{"formula": "rhombohedral AgCu2MgSc4", "sg": "R-3m", "xc": "r2SCAN meta-GGA", "unscreened free-carrier plasma energy ħω_p [eV]": 3.83, "minimum unscreened ħω_p over polarizations [eV]": 3.50, "lowest-energy plasmon [eV]": 12.47, "localized surface plasmon resonance quality factor −ε1/ε2 at 633 nm": 0.09, "solar absorptance αs (opaque) [%]": 44, "visible light transmittance of a 10 nm film [%]": 39}
{"formula": "cubic Ac3NaS4", "sg": "Pm-3m", "xc": "r²SCAN+rVV10", "volume [A^3/atom]": 27.4}